CH3CH2CHC adsorbed on Al/Cu-terminated η2-CuAl(001) (axes b < c < a); rev-vdW-DF2; shortest bond from adsorbate C to surface Al: 1.98 Å; shortest bond from adsorbate C to surface Cu: 2.09 Å; longest C-C bond length within the adsorbate: 1.53 Å